Calculated properties

- Cu(Me-amd) adsorbed on Cu(111), Me-amd: N,N'-dimethylacetamidinate: detailed balance with unit sticking on optB88-vdW//rev-vdW-DF2 (remark: the same calculation in rev-vdW-DF2 missed its lab check on binding energies) log10 of the desorption rate constant in s⁻¹ (200 °C) -12.3, log10 of the desorption rate constant in s⁻¹ (300 °C) -6.7, log10 of the desorption rate constant in s⁻¹ (400 °C) -2.9
- adsorbed IrCl(CO)3 on the Si-terminated (011) facet of IrSi (axes chosen so that b < a < c): detailed balance with unit sticking on RPBE//rev-vdW-DF2 (remark: the same calculation in rev-vdW-DF2 missed its lab check on binding energies; some starts fell apart, so it may be short-lived) log10 of the desorption rate constant in s⁻¹ (200 °C) 1.9, log10 of the desorption rate constant in s⁻¹ (300 °C) 4.7, log10 of the desorption rate constant in s⁻¹ (400 °C) 6.6
- SiF2 adsorbed on the TiSi2 (131) facet terminated by silicon and titanium (C54 structure, a axis shortest, c axis longest): detailed balance with unit sticking on optB88-vdW//rev-vdW-DF2 (remark: the same calculation in rev-vdW-DF2 missed its lab check on binding energies) log10 of the desorption rate constant in s⁻¹ (200 °C) -7.9, log10 of the desorption rate constant in s⁻¹ (300 °C) -3.6, log10 of the desorption rate constant in s⁻¹ (400 °C) -0.6
- CH3OH adsorbed on the Co (0001) facet: detailed balance with unit sticking on optB88-vdW//rev-vdW-DF2 (remark: the same calculation in rev-vdW-DF2 missed its lab check on binding energies) log10 of the desorption rate constant in s⁻¹ (200 °C) 10.0, log10 of the desorption rate constant in s⁻¹ (300 °C) 11.0, log10 of the desorption rate constant in s⁻¹ (400 °C) 11.6
- adsorbed Al(acac)(CH3)2 on rhodium (111), acac: acetylacetonate: detailed balance with unit sticking on r2SCAN+rVV10//rev-vdW-DF2 (remark: the same calculation in rev-vdW-DF2 missed its lab check on binding energies; a bond is so stretched that an adsorbate may be little more than its pieces; some starts fell apart, so it may be short-lived; the slab's lower magnetic state isn't used) log10 of the desorption rate constant in s⁻¹ (200 °C) -9.1, log10 of the desorption rate constant in s⁻¹ (300 °C) -3.9, log10 of the desorption rate constant in s⁻¹ (400 °C) -0.2
- MoO2Br2 adsorbed on the Mo (321) facet: detailed balance with unit sticking on RPBE//rev-vdW-DF2 (remark: the same calculation in rev-vdW-DF2 missed its lab check on binding energies; some starts fell apart, so it may be short-lived) log10 of the desorption rate constant in s⁻¹ (200 °C) -28.1, log10 of the desorption rate constant in s⁻¹ (300 °C) -20.1, log10 of the desorption rate constant in s⁻¹ (400 °C) -14.5
- CH3CH2CH3 adsorbed on the Al/Rh-terminated RhAl(110) surface: detailed balance with unit sticking on r2SCAN+rVV10//rev-vdW-DF2 (remark: the same calculation in rev-vdW-DF2 missed its lab check on binding energies) log10 of the desorption rate constant in s⁻¹ (200 °C) 10.7, log10 of the desorption rate constant in s⁻¹ (300 °C) 11.5, log10 of the desorption rate constant in s⁻¹ (400 °C) 11.9
- SiCl3CH3 adsorbed on Co/Si-terminated CoSi(100): detailed balance with unit sticking on optB88-vdW//rev-vdW-DF2 (remark: the same calculation in rev-vdW-DF2 missed its lab check on binding energies; an adsorbed state has a lower form, perhaps behind a barrier) log10 of the desorption rate constant in s⁻¹ (200 °C) 8.9, log10 of the desorption rate constant in s⁻¹ (300 °C) 10.2, log10 of the desorption rate constant in s⁻¹ (400 °C) 11.0
- cymene adsorbed on Ru(10-15), cymene: p-cymene: detailed balance with unit sticking on optB88-vdW//rev-vdW-DF2 (remark: the same calculation in rev-vdW-DF2 missed its lab check on binding energies) log10 of the desorption rate constant in s⁻¹ (200 °C) -9.9, log10 of the desorption rate constant in s⁻¹ (300 °C) -4.7, log10 of the desorption rate constant in s⁻¹ (400 °C) -1.2
- CH3C(CH3)O adsorbed on Ir(111): detailed balance with unit sticking on optB88-vdW//rev-vdW-DF2 (remark: the same calculation in rev-vdW-DF2 missed its lab check on binding energies) log10 of the desorption rate constant in s⁻¹ (200 °C) 10.7, log10 of the desorption rate constant in s⁻¹ (300 °C) 12.1, log10 of the desorption rate constant in s⁻¹ (400 °C) 13.0
- SiF2 adsorbed on Si-terminated PtSi(011) (axes b < a < c): detailed balance with unit sticking on rev-vdW-DF2 (remark: this method missed its lab check on binding energies) log10 of the desorption rate constant in s⁻¹ (200 °C) -2.4, log10 of the desorption rate constant in s⁻¹ (300 °C) 0.9, log10 of the desorption rate constant in s⁻¹ (400 °C) 3.3
- HBr adsorbed on Si-terminated ZrSi2(021) (axes c < a < b): detailed balance with unit sticking on rev-vdW-DF2 (remark: this method missed its lab check on binding energies; some starts fell apart, so it may be short-lived) log10 of the desorption rate constant in s⁻¹ (200 °C) 11.7, log10 of the desorption rate constant in s⁻¹ (300 °C) 12.2, log10 of the desorption rate constant in s⁻¹ (400 °C) 12.5